First-principles data

A sheet of NbMoSe4 (space group Cm, No. 8) (2 layers thick) was studied in r2SCAN+D3(BJ), where its density of states within about 0.2 eV of the Fermi level equals 0.550 states/eV per atom.
Within DFT (r2SCAN), the (100) surface of TaWN2 (space group Pmn21) (6.1 Å film) is found to have a density of states within about 0.2 eV of the Fermi level of 0.316 states/eV per atom.
Within DFT (r2SCAN), the (110) surface of B2 MnPd (space group Pm-3m) (17.4 Å film) (remark: not the ground state) is found to have a density of states within about 0.2 eV of the Fermi level of 0.433 states/eV per atom, a spin polarisation near the Fermi level of -33.36 % and a largest spin moment on one atom of 4.247 μB.
A (100) film of Li2VO2F (about 9 Å thick, orientation given in the ordered crystal's axes, with iron in place of the outermost vanadium) was studied in DFT-LDA, where its density of states within about 0.2 eV of the Fermi level equals 0.350 states/eV per atom, its spin polarisation near the Fermi level equals 27.16 % and its largest spin moment on one atom equals 2.790 μB.
The (110) surface of CrAu4 (space group I4/m) (13.9 Å film) was studied in DFT (r2SCAN), where its density of states within about 0.2 eV of the Fermi level equals 0.361 states/eV per atom, its spin polarisation near the Fermi level equals 28.34 % and its largest spin moment on one atom equals 3.938 μB.
Within DFT (PBE), Co2CdSi (space group P4/mmm, No. 123) is found to have a density of states within about 0.2 eV of the Fermi level of 0.612 states/eV per atom, a mean Fermi velocity of 3.199 10⁵ m/s, a shear modulus (Hill average) of 76.24 GPa, a Young's modulus (Hill average) of 196.9 GPa, an elastic constant C11 of 292.4 GPa and an elastic constant C12 of 100.4 GPa.
Pt2SSe2Te (space group P3m1) was studied in DFT-LDA, where its density of states within about 0.2 eV of the Fermi level equals 0.274 states/eV per atom.
Within DFT-LDA, the B2 NiAl (110) surface (thickness t = 8.2 Å) is found to have a density of states within about 0.2 eV of the Fermi level of 0.536 states/eV per atom.
A sheet of Ta2PdS6 (space group C2/m, No. 12) (2 layers thick) was studied in vdW-DF-cx, where its density of states within about 0.2 eV of the Fermi level equals 0.154 states/eV per atom.
Within DFT (r2SCAN), the AuCu3-type YIn3 (111) surface (space group Pm-3m, No. 221) (thickness t = 10.5 Å) (remark: doubtful) is found to have a density of states within about 0.2 eV of the Fermi level of 0.477 states/eV per atom.
the Sn2Si3C2Ge3 (11-20) surface (space group R3m, No. 160) (thickness t = 5.6 Å) was studied in DFT-LDA, where its density of states within about 0.2 eV of the Fermi level equals 0.304 states/eV per atom.
A sheet of Hf2SSeTe2 (space group Cm, No. 8) (4 layers thick) was studied in r2SCAN+rVV10, where its density of states within about 0.2 eV of the Fermi level equals 0.116 states/eV per atom.
Within PBE+D3, the PbGe5 (001) surface (space group C2/m, No. 12) (thickness t = 9.8 Å) is found to have a density of states within about 0.2 eV of the Fermi level of 0.313 states/eV per atom.
The (0001) surface of hcp In (space group P63/mmc) (7.9 Å film) was studied in DFT (r2SCAN), where its density of states within about 0.2 eV of the Fermi level equals 0.498 states/eV per atom.
Within WC, ZrTiSi2 (space group Pmn21, No. 31) is found to have a density of states within about 0.2 eV of the Fermi level of 0.293 states/eV per atom.
the CoGa2 (001) surface (space group P4/mmm, No. 123) (thickness t = 11.4 Å) was studied in vdW-DF-cx, where its density of states within about 0.2 eV of the Fermi level equals 0.692 states/eV per atom.
Within DFT (r2SCAN), a (0001) film of Fe3Sn (approximately 8 Å thick) is found to have a density of states within about 0.2 eV of the Fermi level of 0.807 states/eV per atom, a spin polarisation near the Fermi level of -58.54 % and a largest spin moment on one atom of 2.813 μB.
TaSi2 (space group Fddd, No. 70) was studied in DFT-LDA, where its density of states within about 0.2 eV of the Fermi level equals 0.290 states/eV per atom.
the Heusler NbRu2Al (110) surface (thickness t = 8.7 Å) was studied in DFT (PBEsol), where its density of states within about 0.2 eV of the Fermi level equals 0.587 states/eV per atom.
Within AM05, a sheet of 2H-TaS2 (space group P63/mmc, No. 194) (1L) is found to have a density of states within about 0.2 eV of the Fermi level of 0.737 states/eV per atom.
the Ti6CN5 (100) surface (space group C2/m, No. 12) (thickness t = 13.6 Å) was studied in DFT (PBEsol), where its density of states within about 0.2 eV of the Fermi level equals 0.394 states/eV per atom.
the Ta2TiC3 (10-10) surface (space group P-3m1, No. 164) (thickness t = 10.9 Å) was studied in revPBE, where its density of states within about 0.2 eV of the Fermi level equals 0.300 states/eV per atom.
the orthorhombic PtSi (010) surface (space group Pnma, No. 62) (thickness t = 9.0 Å) was studied in DFT (PBE), where its density of states within about 0.2 eV of the Fermi level equals 0.362 states/eV per atom.
Nb2Mo3 (space group C2/m, No. 12) was studied in DFT (r2SCAN), where its density of states within about 0.2 eV of the Fermi level equals 0.524 states/eV per atom.
Within DFT (PBE), MnNiO2 (space group P4/mmm) (remark: not the ground state; doubtful) is found to have a density of states within about 0.2 eV of the Fermi level of 0.572 states/eV per atom, a mean Fermi velocity of 2.904 10⁵ m/s and a spin polarisation near the Fermi level of -38.93 %.
Within DFT (PBEsol), the TaVH (010) surface (space group Cm, No. 8) (thickness t = 8.0 Å) is found to have a density of states within about 0.2 eV of the Fermi level of 0.839 states/eV per atom.
Within DFT (PBE), the (001) surface of rock-salt YSb (space group Fm-3m) (9.2 Å film) is found to have a density of states within about 0.2 eV of the Fermi level of 0.132 states/eV per atom.
The (11-20) surface of TiWC (space group P3m1) (4.5 Å film) was studied in DFT (PBEsol), where its density of states within about 0.2 eV of the Fermi level equals 0.773 states/eV per atom.
the FeNiB2 (010) surface (space group Pmc21, No. 26) (thickness t = 7.8 Å) was studied in DFT (PBEsol), where its density of states within about 0.2 eV of the Fermi level equals 0.636 states/eV per atom, its spin polarisation near the Fermi level equals -32.35 % and its largest spin moment on one atom equals 1.141 μB.
A (110) film of Ni (roughly 7 Å in thickness, outermost Ni sites occupied by Pt) was studied in DFT (PBE), where its density of states within about 0.2 eV of the Fermi level equals 1.671 states/eV per atom, its spin polarisation near the Fermi level equals -55.48 % and its largest spin moment on one atom equals 0.759 μB.
Within DFT (PBE), the TiTaRu2 (110) surface (space group P4/mmm, No. 123) (thickness t = 4.4 Å) is found to have a density of states within about 0.2 eV of the Fermi level of 0.794 states/eV per atom.
Within DFT (PBE), the C54 TiSi2 (010) surface (thickness t = 6.1 Å) is found to have a density of states within about 0.2 eV of the Fermi level of 0.606 states/eV per atom.